## RhCoP in P4/nmm, (100) surface, 19.2 Å film
PBEsol results
DOS near E_F (about ±0.2 eV): 0.869 states/eV per atom

## AlCu₂Co(010) in #12, t_film = 5.4 Å
PBEsol+DMFT results
calculated energy band gap: 0.00 eV

## Y6IrO12 in R-3, neutral O vacancy (next to 4 Y), 38-atom cell
PBEsol results
total magnetic moment per cell: 4 Bohr magnetons
largest atomic spin magnetic moment: 1.001 Bohr magnetons

## GaZnScCa, thin film exposing the (110) face, slab thickness of about 7 Å
LDA results
WF: 3.69 eV

## FeTi₃N in #63
HSE12 results
DOS near E_F (about ±0.4 eV): 0.289 states/eV per atom

## Pt₂HfMgSb₂(110) in #122, t_film = 8.9 Å
r2SCAN results
WF: 4.13 eV

## Pt₂MnSc in #123, Fe on the Mn site (Fe_Mn), site fraction 1/8
PBEsol+DMFT results
largest long-lived d-shell local moment in the paramagnetic state: 3.782 Bohr magnetons
max. d-shell μ_inst: 3.895 Bohr magnetons

## CoNbGe(010) in #62, t_film = 5.6 Å
HSE06 results
DOS near E_F (about ±0.2 eV): 0.780 states/eV per atom